DFT results

LDA gives TaMoBC (space group Cmcm, orthorhombic) an absorption length at 30.4 nm (TDDFT) of 7.5 nm, an absorption length at 58.4 nm (TDDFT) of 6.1 nm, a R(30.4 nm) from TDDFT of 2.68 % and a R(58.4 nm) from TDDFT of 32.1 %.
LDA predicts that CaMg₂Cl₆ (space group P3̄1m, trigonal) has an absorption length at 30.4 nm (TDDFT) of 74.2 nm, an absorption length at 58.4 nm (TDDFT) of 14.2 nm, a R(30.4 nm) from TDDFT of 0.40 %, a R(58.4 nm) from TDDFT of 6.6 % and an attenuation length at λ = 30.4 nm normalized to its value at λ = 58.4 nm of 5.2.
LDA predicts that Li₂Se (space group P4₂/mnm, tetragonal) has an absorption length at 30.4 nm (TDDFT) of 674.6 nm, an absorption length at 58.4 nm (TDDFT) of 44.2 nm, a R(30.4 nm) from TDDFT of 0.04 %, a R(58.4 nm) from TDDFT of 2.0 % and an attenuation length at λ = 30.4 nm normalized to its value at λ = 58.4 nm of 15.3.
LDA predicts that Gd₃Rh₂B₂N₃ (space group I4/mmm, tetragonal) has an absorption length at 30.4 nm (TDDFT) of 14.0 nm, an absorption length at 58.4 nm (TDDFT) of 9.3 nm, a R(30.4 nm) from TDDFT of 2.23 % and a R(58.4 nm) from TDDFT of 6.5 %.
LDA gives RaTeCl₆ (space group R3̄m, rhombohedral) an absorption length at 30.4 nm (TDDFT) of 89.0 nm, an absorption length at 58.4 nm (TDDFT) of 10.3 nm, a R(30.4 nm) from TDDFT of 0.23 %, a R(58.4 nm) from TDDFT of 12.0 % and an attenuation length at λ = 30.4 nm normalized to its value at λ = 58.4 nm of 8.6.
LDA gives MgRh₆B₄ (space group P6̄m2, hexagonal) an absorption length at 30.4 nm (TDDFT) of 13.8 nm, an absorption length at 58.4 nm (TDDFT) of 6.0 nm, a R(30.4 nm) from TDDFT of 1.64 % and a R(58.4 nm) from TDDFT of 20.2 %.
LDA predicts that LiAlS2 (space group Pmc21) has an absorption length at 30.4 nm (TDDFT) of 435.0 nm, an absorption length at 58.4 nm (TDDFT) of 27.1 nm, a R(30.4 nm) from TDDFT of 0.15 %, a R(58.4 nm) from TDDFT of 5.7 % and an attenuation length at λ = 30.4 nm normalized to its value at λ = 58.4 nm of 16.1.
LDA gives Cs₂MgSiCl₆ (space group Fm3̄m, cubic) an absorption length at 30.4 nm (TDDFT) of 158.8 nm, an absorption length at 58.4 nm (TDDFT) of 11.1 nm, a R(30.4 nm) from TDDFT of 0.37 %, a R(58.4 nm) from TDDFT of 13.3 % and an attenuation length at λ = 30.4 nm normalized to its value at λ = 58.4 nm of 14.3.
r²SCAN predicts that Ru₂OsIr₃Be₂ (space group P4/mmm, tetragonal) has an absorption length at 30.4 nm (TDDFT) of 18.2 nm, an absorption length at 58.4 nm (TDDFT) of 4.0 nm, a R(30.4 nm) from TDDFT of 1.48 % and a R(58.4 nm) from TDDFT of 34.0 %.
LDA gives Rb₂S₃ (space group Cmc2₁, orthorhombic) an absorption length at 30.4 nm (TDDFT) of 69.0 nm, an absorption length at 58.4 nm (TDDFT) of 10.2 nm, a R(30.4 nm) from TDDFT of 0.42 %, a R(58.4 nm) from TDDFT of 7.4 % and an attenuation length at λ = 30.4 nm normalized to its value at λ = 58.4 nm of 6.7.
LDA gives TaMoTc₂ (space group Fm3̄m, cubic) an absorption length at 30.4 nm (TDDFT) of 6.1 nm, an absorption length at 58.4 nm (TDDFT) of 5.6 nm, a R(30.4 nm) from TDDFT of 3.66 % and a R(58.4 nm) from TDDFT of 35.6 %.
LDA gives Li₂Mg₄S₅ (space group P3̄m1, trigonal) an absorption length at 30.4 nm (TDDFT) of 793.1 nm, an absorption length at 58.4 nm (TDDFT) of 29.1 nm, a R(30.4 nm) from TDDFT of 0.11 %, a R(58.4 nm) from TDDFT of 5.9 % and an attenuation length at λ = 30.4 nm normalized to its value at λ = 58.4 nm of 27.3.